Formula; Symmetry; Case; Functional; Remark; Result
ordered Hf₀.₅Zr₀.₅O₂; P2₁; Ca replacing Hf, ordered alloy, under the most favorable growth conditions for the defect, Δμ_Ca = -5.74 eV and Δμ_Hf = -9.21 eV relative to the elemental phases; r2SCAN with HSE06 band edges + a polaron self-interaction correction; not checked against measurements; defect formation energy of the -1 charge state for E_F at the valence band edge 4.36 eV
GaAl3P4; P-43m; interstitial Ar, an ordered alloy, in the growth that favours it most, with chemical potentials relative to the elements of 0 eV for Ar; r2SCAN with HSE06 band edges; "a lower state may be missing; not checked against measurements"; "defect formation energy of the +2 charge state for E_F at the valence band edge 4.06 eV; defect formation energy of the +1 charge state for E_F at the valence band edge 5.04 eV; defect formation energy of the 0 charge state for E_F at the valence band edge 5.59 eV; formation energy with the Fermi level at midgap 5.59 eV"
cubic ordered AlSb₀.₇₅As₀.₂₅; P4̄3m; B replacing Sb, ordered alloy, under the most favorable growth conditions for the defect, Δμ_B = -0.1 eV and Δμ_Sb = -0.48 eV relative to the elemental phases; r2SCAN+rVV10 with HSE06 band edges; "not converged with the cell's size; not checked against measurements"; defect formation energy of the -1 charge state for E_F at the valence band edge 3.06 eV
monoclinic ordered Sc₀.₁₂₅Al₀.₈₇₅N; Cm; P at an interstitial site, ordered phase of the alloy, optimal growth conditions for incorporation, P chemical potential -0.12 eV relative to its elemental reference; r2SCAN with HSE06 band edges; "a lower state may be missing; not converged with the cell's size; the host itself is unstable; the chemical potentials are unsure; not checked against measurements"; defect formation energy of the -1 charge state for E_F at the valence band edge 9.29 eV
ferroelectric LN; -; vanadium replacing Li, best-case growth conditions for incorporation, μ_V = -1.34 eV and μ_Li = -1.93 eV with the elemental standard states as zero; r2SCAN with HSE06 band edges; not checked against measurements; "defect formation energy of the +4 charge state for E_F at the valence band edge -13.03 eV; defect formation energy of the +3 charge state for E_F at the valence band edge -10.56 eV; defect formation energy of the +2 charge state for E_F at the valence band edge -7.64 eV; defect formation energy of the +1 charge state for E_F at the valence band edge -3.98 eV; formation energy with the Fermi level at midgap -3.02 eV"
orthorhombic yttrium trifluoride; -; C replacing Y, best-case growth conditions for incorporation, μ_C = 0 eV and μ_Y = -10.45 eV with the elemental standard states as zero; r2SCAN with HSE06 band edges; "an unsure finite-size correction; not checked against measurements"; "defect formation energy of the -3 charge state for E_F at the valence band edge 23.42 eV; defect formation energy of the -4 charge state for E_F at the valence band edge 31.64 eV; defect formation energy of the -5 charge state for E_F at the valence band edge 40.23 eV"
orthorhombic silicon carbodiimide nitride (Si₂CN₄); Aea2; Rh replacing C, chemical potentials referenced to the elemental phases; DFT-HSE06; "a hybrid suits this metal reservoir poorly; not checked against measurements"; defect formation energy of the -3 charge state for E_F at the valence band edge 16.96 eV
ferroelectric SBT; -; Sn replacing Ta, best-case growth conditions for incorporation, μ_Sn = -3.58 eV and μ_Ta = -8.93 eV with the elemental standard states as zero; r2SCAN with HSE06 band edges; not checked against measurements; "defect formation energy of the +1 charge state for E_F at the valence band edge 0.84 eV; defect formation energy of the -1 charge state for E_F at the valence band edge 2.20 eV; formation energy with the Fermi level at midgap 0.32 eV"
B-Nb2O5; C2/c; Bi on Nb's site, in the growth that favours it most, with chemical potentials relative to the elements of -2.06 eV for Bi and -7.36 eV for Nb; r2SCAN with HSE06 band edges; not checked against measurements; "defect formation energy of the 0 charge state for E_F at the valence band edge 2.38 eV; defect formation energy of the -1 charge state for E_F at the valence band edge 4.89 eV; defect formation energy of the -2 charge state for E_F at the valence band edge 7.06 eV; formation energy with the Fermi level at midgap 2.38 eV"
YAG (Y3Al5O12); Ia-3d; Br on O's site, with the pure elements as reservoirs; DFT-HSE06; "a lower state may be missing; not checked against measurements"; defect formation energy of the -1 charge state for E_F at the valence band edge 14.36 eV
MgZnSe2; P-4m2; interstitial P, an ordered alloy, in the growth that favours it most, with chemical potentials relative to the elements of 0 eV for P; r2SCAN+rVV10 with HSE06 band edges; "a lower state may be missing; not checked against measurements"; "defect formation energy of the +2 charge state for E_F at the valence band edge 1.14 eV; defect formation energy of the +1 charge state for E_F at the valence band edge 1.41 eV; defect formation energy of the 0 charge state for E_F at the valence band edge 2.81 eV; defect formation energy of the -1 charge state for E_F at the valence band edge 4.53 eV; formation energy with the Fermi level at midgap 2.81 eV"
orthorhombic tantalum(V) nitride; -; Ir replacing Ta, Wyckoff position 8f, coordinated by 6 N at 2.09 Å on average, μ_Ir − μ_Ir(element) = -0.44 eV and μ_Ta − μ_Ta(element) = -1.68 eV; r2SCAN with HSE06 band edges; "an unsure finite-size correction; not checked against measurements"; defect formation energy of the +6 charge state for E_F at the valence band edge 2.02 eV
corundum-type gallium(III) oxide; -; Mn at an interstitial site, at the chemical-potential limit giving the lowest formation energy, Δμ(Mn) = -0.98 eV (elemental reference); r2SCAN with HSE06 band edges; "a lower state may be missing; not checked against measurements"; "defect formation energy of the +2 charge state for E_F at the valence band edge -3.24 eV; defect formation energy of the +1 charge state for E_F at the valence band edge 1.02 eV"